First-principles data

[DFT-PBE] AlN [F-43m], neutral N vacancy, 54-atom cell: calculated widest DOS gap near the Fermi level EF = 2.652 eV, calculated electronic gap between occupied and empty levels = 0.000 eV; vs experiment: undoped AlN (zincblende, F-43m): band gap = 5.34 eV
[DFT-PBE] ilmenite-type ZnGeO3 [R-3], Ga substituting for Ge, 12.5% Ga: total magnetic moment per cell = 0.999 Bohr magnetons, maximum local spin moment = 0.073 Bohr magnetons
[PET-OMat-S (machine-learned potential)] Ge2STe [Cm], In substituting for Ge (site 1 of 2), 1 in 18: energy of substitution = -0.22 eV
[DFT-PBEsol] TeO2 (tellurium dioxide) [P4_32_12, No. 96], (001) facet, 5.6 Å thick film: IP = 5.92 eV
[DFT-r2SCAN] CaGa2Sb2 [R-3m, No. 166]: density of states within about 0.4 eV of the Fermi energy = 0.049 states/eV per atom
[DFT-PBE] ZrZnP [P31m], S substituting for P (next to 3 Zn and 6 Zr), 1 in 9: energy of substitution = 0.73 eV
[RPBE] NbSi4Ti(110) slab [F222, No. 22], 8.3 Å thick film (remark: doubtful: it includes the strain energy of another functional's geometry): surface energy γ = 2.19 J m⁻²
[DFT-PBEsol] monoclinic GaInO3(100) slab, 6.3 Å thick film: ⟨dNN⟩ = 1.913 angstrom, film thickness measured between the outermost atomic centers = 4.285 angstrom, shortest interatomic distance = 1.849 angstrom